DFT results

crystal & symmetry & system & theory & result \\
\hline
Y2Ag3 & I4/mmm & - & r2SCAN+D3(BJ)-ATM & density of states within about 0.2 eV of the Fermi level 0.609 states/eV per atom \\
Al3Zr & P4/mmm & on the lattice of Mg3Zr & rSCAN & density of states within about 0.2 eV of the Fermi level 0.750 states/eV per atom; mean Fermi velocity 4.395 10⁵ m/s \\
Au2MgSr & P4/mmm & in the unit cell of CaMgAu2 & HSE06 hybrid DFT & density of states within about 0.2 eV of the Fermi level 0.385 states/eV per atom \\
In2Sc4AsTe & Cmmm & - & DFT-LDA & density of states within about 0.2 eV of the Fermi level 0.697 states/eV per atom \\